Calculated properties

tetragonal BeCdP4Sn2 [I-4]; derived from HSE06, and from the study of doping limits (r2SCAN+rVV10, against HSE06's band edges); span between the two doping limits 1.18 eV
tetragonal AgGaMgTe3 [I-42d]; derived from HSE06, and from the study of doping limits (r2SCAN, against HSE06's band edges); span between the two doping limits 0.77 eV
zircon-type O4SiZr; derived from HSE06, and from the study of doping limits (r2SCAN, against HSE06's band edges); span between the two doping limits 5.24 eV
chalcopyrite ZnSnAs2 [I-42d]; derived from HSE06, and from the study of doping limits (r2SCAN+rVV10, against HSE06's band edges); span between the two doping limits 1.33 eV
monoclinic Cu2GeS2Te2Zn [C2]; derived from HSE06, and from the study of doping limits (r2SCAN+rVV10, against HSE06's band edges); span between the two doping limits 0.45 eV
rhombohedral As2O8Sr3 [R-3m]; derived from HSE06, and from the study of doping limits (r2SCAN+rVV10, against HSE06's band edges); span between the two doping limits 3.42 eV
cubic Ga8P7Sb [F-43m]; derived from HSE06, and from the study of doping limits (r2SCAN, against HSE06's band edges); span between the two doping limits 2.43 eV
orthorhombic BaO3Zn2 [Immm]; derived from HSE06, and from the study of doping limits (r2SCAN, against HSE06's band edges); span between the two doping limits 2.21 eV
orthorhombic As2Ca3Pd [Pnma]; derived from HSE06, and from the study of doping limits (r2SCAN+rVV10, against HSE06's band edges); span between the two doping limits 1.87 eV
tetragonal Cu2MgSnTe4 [I-42m]; derived from HSE06, and from the study of doping limits (r2SCAN, against HSE06's band edges); span between the two doping limits 0.45 eV
tetragonal AlCuS4Zn2 [I-42m]; derived from HSE06, and from the study of doping limits (r2SCAN, against HSE06's band edges); span between the two doping limits 1.47 eV
Ag2CdSiTeSe3 [Cm]; derived from HSE06, and from the study of doping limits (r2SCAN+rVV10, against HSE06's band edges); span between the two doping limits 0.58 eV
MgCd3S4 [Pmn21]; derived from HSE06, and from the study of doping limits (r2SCAN+rVV10, against HSE06's band edges); span between the two doping limits 3.19 eV
trigonal LiScTe2 [P-3m1]; derived from HSE06, and from the study of doping limits (r2SCAN+rVV10, against HSE06's band edges); span between the two doping limits 1.86 eV
monoclinic CuPrSe2 [P21/c]; derived from HSE06, and from the study of doping limits (r2SCAN, against HSE06's band edges); span between the two doping limits 0.81 eV
tetragonal Ag2SiTe4Zn [I-4]; derived from HSE06, and from the study of doping limits (r2SCAN, against HSE06's band edges); span between the two doping limits 0.81 eV
trigonal Nd2O2S [P-3m1]; derived from HSE06, and from the study of doping limits (r2SCAN, against HSE06's band edges); span between the two doping limits 4.08 eV
tetragonal BeS4Zn3 [I-42m]; derived from HSE06, and from the study of doping limits (r2SCAN, against HSE06's band edges); span between the two doping limits 3.49 eV
β-Si2W; derived from HSE06, and from the study of doping limits (r2SCAN, against HSE06's band edges); span between the two doping limits 2.15 eV
antiferrodistortive O3SrTi; derived from HSE06, and from the study of doping limits (r2SCAN, against HSE06's band edges); span between the two doping limits 3.52 eV
4H-Ge [P63/mmc]; derived from HSE06, and from the study of doping limits (r2SCAN, against HSE06's band edges); span between the two doping limits 2.78 eV
CdGaSbTe [R3m]; derived from HSE06, and from the study of doping limits (r2SCAN+rVV10, against HSE06's band edges); span between the two doping limits 1.10 eV
tetragonal InS6Sc3 [I41/amd]; derived from HSE06, and from the study of doping limits (r2SCAN, against HSE06's band edges); span between the two doping limits 1.34 eV
wurtzite ZnO [P63mc]; derived from HSE06, and from the study of doping limits (r2SCAN, against HSE06's band edges); span between the two doping limits 4.35 eV